tetragonal Pt-Ag-In compound Pt2AgIn (P4/mmm) by MACE-MPA-0 (machine-learned potential) → formation energy -0.24 eV per atom
tetragonal LaYAl2O6 (lanthanum yttrium aluminum oxide) (P4/mmm), (2+2) SL by SevenNet-l3i5 (machine-learned potential) → formation energy -3.25 eV per atom
hexagonal Ba-Co-Rh-Pb compound Ba2Co3Rh3Pb4 (P6/mmm), (1+1) SL by PET-OMat-S (machine-learned potential) → formation energy 0.08 eV per atom
Ba2Au2In (Immm) by PET-MAD-S 1.6 (machine-learned potential) → formation energy -0.74 eV per atom
tetragonal Ta-Pd compound TaPd (P4/nmm) by HSE06 → formation energy -0.50 eV per atom
rhombohedral Sc2SbS (R-3m) by MS2 (remark: doubtful: it includes the strain energy of another functional's geometry) → formation energy -1.45 eV per atom
orthorhombic PbCu2O3 (lead copper oxide) (Pmmn) by r²SCAN → formation energy -0.80 eV per atom
tetragonal Pd-Pt-Au-Zn compound PdPtAuZn (P4/mmm), (1+1) SL by HSE06 → formation energy -0.39 eV per atom
monoclinic CsKCAs2 (Cm), (1+1) SL by r²SCAN → formation energy -0.13 eV per atom
Mo6MgCd (P-4m2), 2 + 2 superlattice by BLYP (remark: doubtful: it includes the strain energy of another functional's geometry) → formation energy 0.31 eV per atom
trigonal Mg-Zn-Pd-Cu compound MgZnPd6Cu4 (P-3m1), (2+2) SL by MS-B86bl (remark: doubtful: it includes the strain energy of another functional's geometry) → formation energy -0.34 eV per atom
Sc2Se3, sheet by PET-MAD-S 1.6+D3(BJ) (machine-learned potential) → formation energy -1.86 eV per atom
trigonal Pt2TeSeS2 (P3m1), (1+1) SL by rev-vdW-DF2 → formation energy -0.39 eV per atom
trigonal BaAt2 (P-3m1) by r²SCAN+rVV10 (remark: doubtful: it includes the strain energy of another functional's geometry) → formation energy -1.99 eV per atom
rhombohedral V-Co-Rh compound V2Co3Rh3 (R-3m), (1+1) SL by r²SCAN+rVV10 (remark: doubtful: it includes the strain energy of another functional's geometry) → formation energy -0.15 eV per atom
orthorhombic SnPbBi2O4Cl2 (Amm2) by MACE-MPA-0 (machine-learned potential) → formation energy -1.43 eV per atom